Calculated properties

GaAl<sub>5</sub>P<sub>4</sub>As<sub>2</sub> (space group Cm) was studied in LDA (remark: doubtful: it includes the strain energy of another functional's geometry), where its E<sub>form</sub> equals -0.52 eV atom⁻¹. Within BLYP, ordered Cd<sub>0.25</sub>Zn<sub>0.75</sub>Se (space group P-4m2) is found to have an E<sub>form</sub> of -0.77 eV atom⁻¹. TaCu<sub>6</sub>Al<sub>5</sub> (space group Cmmm) was studied in HSE06, where its E<sub>form</sub> equals -0.12 eV atom⁻¹. ZrTa<sub>2</sub>Fe<sub>3</sub> (space group P4/mmm) (ferromagnetic order) was studied in HSE06 (remark: doubtful), where its E<sub>form</sub> equals 0.07 eV atom⁻¹. Pb<sub>2</sub>CdSnTe<sub>4</sub> (space group P-1) was studied in r2SCAN, where its E<sub>form</sub> equals -0.41 eV atom⁻¹. Within LDA, Be<sub>5</sub>Fe (space group F-43m) (ferromagnetic order) (remark: doubtful: it includes the strain energy of another functional's geometry) is found to have an E<sub>form</sub> of -0.10 eV atom⁻¹. WTi<sub>2</sub>Si<sub>2</sub>C<sub>5</sub> (space group R3m) was studied in PBEsol, where its E<sub>form</sub> equals 0.06 eV atom⁻¹. SnPb<sub>5</sub>S<sub>3</sub>Te<sub>3</sub> (space group Cm) was studied in PBEsol, where its E<sub>form</sub> equals -0.40 eV atom⁻¹. Hf<sub>2</sub>TiRu (space group P4/mmm) was studied in MACE-MPA-0 (machine-learned potential), where its E<sub>form</sub> equals -0.35 eV atom⁻¹. HfSnSe<sub>4</sub> (space group C2/m) was studied in rev-vdW-DF2, where its E<sub>form</sub> equals -0.79 eV atom⁻¹. Within PET-OMat-S (machine-learned potential), Ni<sub>2</sub>AuIn (space group P4<sub>2</sub>/mmc) is found to have an E<sub>form</sub> of -0.05 eV atom⁻¹. Cu<sub>3</sub>GeTe<sub>2</sub> (space group P6<sub>3</sub>/mmc) was studied in optB88-vdW (remark: doubtful: it includes the strain energy of another functional's geometry), where its E<sub>form</sub> equals 0.11 eV atom⁻¹. CdHg<sub>3</sub>Zn<sub>4</sub>Te<sub>8</sub> (space group P3m1) was studied in SevenNet-0 (machine-learned potential), where its E<sub>form</sub> equals -0.36 eV atom⁻¹. HgMoF6 (space group R-3m) was studied in vdW-DF2, where its E<sub>form</sub> equals -2.36 eV atom⁻¹. Within r2SCAN, Cd<sub>3</sub>SbBr<sub>3</sub> (space group Pm-3m) is found to have an E<sub>form</sub> of -0.70 eV atom⁻¹. FeAlGe (space group I4mm) was studied in RPA@PBEsol (remark: doubtful: it includes the strain energy of another functional's geometry), where its E<sub>form</sub> equals -0.13 eV atom⁻¹.